[rVV10] hafnium tin sulfide Hf2Sn3S10 in P-3m1, trigonal: bulk modulus B = 38 GPa
[GGA-PBEsol] Sr2MnO3 in Immm, on the lattice of Sr2CuO3: lowest optical-branch frequency at the BZ center (negative for an imaginary mode) = 126.3 cm⁻¹
[HLE17] Al3InSbAs3 in P3m1, trigonal: direction-averaged hole mass mh (harmonic mean) = 0.243 m0
[HSE] WNbSe2Te2 in P-6m2, hexagonal: electronic DOS in a window of about ±0.2 eV centered on the Fermi energy = 0.491 states/eV per atom
[optB88-vdW] PdCo8 intermetallic in I4/mmm, tetragonal, under biaxial strain of +3% in the (001) plane, other dimensions fixed: magnetization M = 1.52 μB per atom
[WC] Ag2TeI4 in I4/m, tetragonal, ε_biax = -0.8% in the (100) plane: calculated bandgap energy = 1.53 eV
[GGA-PBEsol] In3Ga2P4As in Imm2: polycrystalline longitudinal sound velocity = 4.995 km/s, transverse wave speed cT in a polycrystalline solid = 2.778 km/s, Debye temperature from elastic constants = 320.7 K
[HSE12] nitrosyl chloride in P21/c, monoclinic, 6 GPa: calculated bandgap energy = 2.91 eV